Within r²SCAN+rVV10, the PtCoO2(0001)/FeNi3(111) interface is found to have a work of separation (WoS) of 5.71 J m-2 and a minimum interfacial distance of 2.36 Å.
the BaWO4(001)/Si(100) interface was studied in r²SCAN+rVV10, where its work of separation (WoS) equals 0.97 J m-2, its minimum interfacial distance equals 1.76 Å and its potential step due to the interface dipole equals -1.75 eV.